Compound & Method & Remark & Result \\
\hline
reaction Mo(CH2CCH2)Cp(CO)2* → MoCp(CO)2* + CH2CCH2* on Mo(321) & rev-vdW-DF2 & the barrier may be too low, as DFT didn't follow the whole path & molybdenum-carbon distance in the activated complex (bond being broken) 3.68 Å; imaginary frequency of the transition state (magnitude, rigid slab) 142 1/cm; net adsorbate charge at the transition state from Bader analysis -3.56 e; zero-point vibrational energy correction to the forward reaction barrier -0.10 eV \\
the reaction Mo(CO)4* → Mo(CO)3* + CO* on Mo/N-terminated β-Mo2N(001) & rev-vdW-DF2 & the saddle has no imaginary mode on a rigid slab & molybdenum-carbon distance in the activated complex (bond being broken) 2.63 Å; net adsorbate charge at the transition state from Bader analysis -2.25 e; zero-point vibrational energy correction to the forward reaction barrier -0.02 eV \\